With DFT (r2SCAN), we obtain for Ba2Lu2O5 (space group P4/mmm) (remark: has imaginary modes; without LO-TO splitting) a highest Γ-point phonon frequency of 724 cm-1.
Calculations on holes in Ag2Te (space group P212121) with r2SCAN with spin–orbit coupling (remark: The undoped crystal's own electrons and holes change the coefficient by 10 μV/K or more up to 10²⁰ per cm³ at 300 K, up to 10²⁰ at 600 K and up to 10²⁰ at 900 K, and the second set's often at heavier doping and lower temperature too. Those values, of which some even have their sign reversed, hang on the overlap, and on giving electrons and holes the same relaxation time. r2SCAN can close a real gap. HSE06 gives these bands no gap) yield a max. power factor/τ (T = 300 K) of 4.0 ×10¹⁰ W/(m K² s), a max. power factor/τ (T = 600 K) of 15 ×10¹⁰ W/(m K² s) and a max. power factor/τ (T = 900 K) of 28 ×10¹⁰ W/(m K² s).
Calculations on NiScF6 (space group R-3) with r2SCAN+U and PBEsol+U yield a total (electronic + ionic) dielectric constant of 8.8.
With r2SCAN with spin–orbit coupling, we obtain for Ta3S5 (space group P1) (remark: The undoped crystal's own electrons and holes change the coefficient by 10 μV/K or more up to 10²⁰ per cm³ at 300 K, up to 10²⁰ at 600 K and up to 10²⁰ at 900 K, and the second set's often at heavier doping and lower temperature too. Those values hang on the overlap, and on giving electrons and holes the same relaxation time. r2SCAN can close a real gap. HSE06 gives these bands no gap) a carrier concentration n = p in the undoped material at 300 K of 4.7e+19 cm^-3, a carrier concentration n = p in the undoped material at 600 K of 1.1e+20 cm^-3 and a carrier concentration n = p in the undoped material at 900 K of 2.2e+20 cm^-3.
With DFT (r2SCAN), we obtain for ScMg2Rh3 (space group P-3m1) an a-axis resistivity at 300 K of 4.2 μΩ·cm and a resistivity ρc at T = 300 K of 4.4 μΩ·cm.
With HSE06 with spin–orbit coupling, we obtain for mobile electrons in indium sesquioxide (space group Pbcn) a max. power factor/τ (T = 300 K) of 1.8 ×10¹⁰ W/(m K² s), a max. power factor/τ (T = 600 K) of 5.0 ×10¹⁰ W/(m K² s) and a max. power factor/τ (T = 900 K) of 9.1 ×10¹⁰ W/(m K² s).
Calculations on Ti6Ru7Al16 (space group Fm-3m) with DFT (r2SCAN) (remark: has imaginary modes; without LO-TO splitting) yield a highest Γ-point phonon frequency of 401 cm-1.
With DFT (r2SCAN), we obtain for lithium disilicate (space group Pbcn) (absolute temperature 600 K) a median MFP of heat-carrying phonons of 14 nm, a median phonon group velocity (heat-carrying modes) of 3.8 km s⁻¹ and a median lifetime of heat-carrying phonons of 3.5 ps.
Calculations on V3Se4 (space group C2/m) (absolute temperature 300 K) with DFT (r2SCAN) yield a cubic anharmonicity of the forces at classical thermal amplitudes as a percentage of the harmonic term of 17, a four-phonon percentage of the total scattering rate of heat-carrying phonons of 4 and a tunnelling contribution as a percentage of thermal conductivity of 2.
With r2SCAN with spin–orbit coupling, we obtain for hole-type charge carriers in lithium tantalate (space group Pnma) a max. power factor/τ (T = 300 K) of 18 ×10¹⁰ W/(m K² s), a max. power factor/τ (T = 600 K) of 36 ×10¹⁰ W/(m K² s) and a max. power factor/τ (T = 900 K) of 48 ×10¹⁰ W/(m K² s).
With r2SCAN+U+rVV10, we obtain for CoMn2O6 (space group C2/m) a u_rms(O) along a at 298 K of 0.083 Å, an rms vibrational amplitude of O in the b direction at 298 K of 0.068 Å and a u_rms,∥c(O, 298 K) of 0.085 Å.
With DFT (r2SCAN), we obtain for RuP2O7 (space group P-1) an energy above the ground-state hull of 0.0 meV per atom, an E_coh per atom of 5.23 eV/atom and a ρ of 3.63 g/cc.